First-principles data

## Ag4 Ba1 Mg2 (space group I4/mmm)
DFT (r2SCAN) results
formation energy: -0.2 eV/atom

## O6 Sc1 Ta1 Zr1 (space group P4_2nm), -1.2% equibiaxial strain in (001)
r2SCAN+rVV10 results
volume: 12 Å³/atom

## ordered PbS0.25Se0.5Te0.25 (space group P4/mmm), (001) plane strained biaxially by +1%, remaining dimensions unchanged
AM05 results
energy relative to the unstrained cell: 2.233 meV/atom
mean in-plane stress, positive in tension: 1.256 GPa

## C7 Si4 Ti3 (space group R3m)
vdW-DF3-opt2 results
formation energy: -0.2 eV/atom

## Al1 B2 N2 P1 (space group I-4m2), -3% [110] uniaxial strain
DFT (r2SCAN) results
remark: doubtful
lattice thermal conductivity along the c axis at 300 K: 48.13 W/(m K)

## Li1 Mg1 Te2 (space group Amm2)
DFT-LDA results
density of states within about 0.2 eV of the Fermi level: 0.421 states/eV per atom
mean Fermi velocity: 6.520 10⁵ m/s

## ordered Mg0.8Hg0.2S0.2Se0.8 (space group R3m)
MN15 results
calculated smallest direct gap: 2.969 eV

## In1 N6 Sc5 (space group P2/m)
B3LYP results
calculated band gap: 2.0 eV